Computed values

| formula | symmetry | case | lab value | functional | remark | result |
|---|---|---|---|---|---|---|
| YRh2Bi2(010) surface | Pmmn, #59 | 4.7 Å film | - | DFT-PBEsol | - | surface formation energy 0.82 J m-2 |
| Sc2Pd2Ge3(010) surface | Cmcm, #63 | 8.8 Å film | - | PET-MAD-S 1.6 (machine-learned potential) | - | surface formation energy 0.98 J m-2 |
| CoPt2Ni3(010) surface | Cm, #8 | 3.9 Å film | - | PBEsol+DMFT | - | largest long-lived d-shell local moment in the paramagnetic state 1.825 Bohr magnetons; maximum short-time (τ = 0) d-shell moment 1.977 Bohr magnetons |
| RhCo | P4mm, #99 | - | - | DFT-PBEsol | - | unit-cell edge length a 2.614 angstrom; lattice parameter c 10.60 angstrom; density 11.13 g/cm3; mean nearest-neighbour (NN) spacing 2.511 angstrom; shortest interatomic distance 2.420 angstrom |
| KLi2LuSb2 | P-3m1 | Sr substituting for Lu, 1 in 4 | - | DFT-PBEsol | - | calculated largest E_g near the Fermi energy 0.576 eV; calculated energy separation between the highest filled and lowest empty states 0.000 eV |
| NaCoNi2O6(010) surface | C2/m, #12 | 12.5 Å film | - | r²SCAN+rVV10 | - | E_vac − E_CBM 5.28 eV |
| In2GeSTe2 | P3m1, #156 | - | - | DFT (LDA) | - | density of electronic states g(E) within roughly 0.4 eV on either side of the Fermi level 0.340 states/eV per atom |
| ZrW2O8 | P-3m1, #164 | atomically thin sheet, 2 layers | bulk ZrW2O8 (P213): band gap 4.0 eV (powder) | HSE06+D3(BJ) | - | calculated minimum vertical band gap 4.962 eV |
| GeHfO3 | R3m, #160 | Al at the Ge position (Al_Ge), 1 in 7 | - | DD-RSH-CAM | - | calculated largest E_g near the Fermi energy 3.129 eV; calculated energy separation between the highest filled and lowest empty states 3.129 eV; net magnetic moment of the simulation cell (spin only) 1 Bohr magnetons; highest spin moment of any atom 0.142 Bohr magnetons |
| NbPt5Pd2 | I4/mmm, #139 | Mo at the Nb position (Mo_Nb), 1 in 5 | - | DFT (r2SCAN) | - | energy of substitution 2.01 eV |
| CrMnO4 | Cmcm, #63 | In at the Cr position (In_Cr), 1 in 6 | - | DFT (r2SCAN) | not the ground state; doubtful | b-axis length 8.106 angstrom; lattice parameter c 6.312 angstrom; relative change in mean atomic volume -1.310 % |
| Cs3K3Te2SSe3 | R3, #146 | - | - | TASK | doubtful | hole eff. mass (directional harmonic avg.) 3.671 m_0 |